First-principles data

## amorphous TiO2, reaction Ti-O + H2S → Ti-SH + H-O of one molecule with one Ti-O bond, at one 1.88 Å bond picked for a low transition state, with the attacked Ti bonded to 6 O, and the leaving O to 3 Ti at angles of 94° and 131° to the bond
transition-state theory on r²SCAN+rVV10 results
remark: not checked against measurements; a learned potential made the glass; other bonds change too; may be several orders of magnitude too high; the search is unsure in glasses with a metal; the attacked bond doesn't fully break; includes a lasting rearrangement of the glass; a higher saddle may lie on the way; no tunnelling or back reaction
reaction rate per bond at 25 °C in equilibrium with a gas reservoir at 1 bar (log10 of the value in s⁻¹): -8.6

## vitreous SrTiO3, reaction Sr-O + H2 → Sr-H + H-O of one molecule with one Sr-O bond, for one 2.54 Å bond chosen for a low-energy transition state, attacked Sr bonded to 7 O, leaving O bonded to 1 Ti and 3 Sr at 100°, 104° and 146° to that bond
transition-state theory on r²SCAN+rVV10 results
remark: not checked against measurements; a learned potential made the glass; other bonds change too; may be several orders of magnitude too high; the search is unsure in glasses with a metal; reducing the cations instead may be far more favourable; the attacked bond doesn't fully break; no tunnelling or back reaction
reaction rate per bond at 25 °C in equilibrium with a gas reservoir at 1 bar (log10 of the value in s⁻¹): 1.7

## vitreous Hf2Si2O5N2, reaction Si-O + NH3 → Si-NH2 + H-O of one molecule with one Si-O bond, one typical scissile bond of 1.59 Å, first coordination shell of the attacked Si: 4 O, of the leaving O: 1 Si and 1 Hf subtending 129°
transition-state theory on r²SCAN+rVV10 results
remark: not checked against measurements; a learned potential made the glass; other bonds change too; may be several orders of magnitude too high; the search is unsure in glasses with a metal; the highest of 2 saddles; a higher saddle may lie on the way; no tunnelling or back reaction
reaction rate per bond at 25 °C in equilibrium with a gas reservoir at 1 bar (log10 of the value in s⁻¹): -47.5

## amorphous hydrogenated silicon with 10 at.% hydrogen content (simulated as H12Si108), reaction Si-Si + CH3OH → Si-OCH3 + H-Si of one molecule with one Si-Si bond, one Si–Si bond (2.47 Å) chosen for a low-lying TS, with 4 Si around the attacked atom and 4 Si around the leaving atom, whose other bonds lie at 102°, 104° and 135° to it
transition-state theory on r²SCAN+rVV10 results
remark: not checked against measurements; a learned potential made the glass; other bonds change too; some cells of the glass have a lower form; the highest of 3 saddles; no tunnelling or back reaction
reaction rate per bond at 400 °C in equilibrium with a gas reservoir at 1 bar (log10 of the value in s⁻¹): 0.8
reaction rate per bond at 900 °C in equilibrium with a gas reservoir at 1 bar (log10 of the value in s⁻¹): 2.4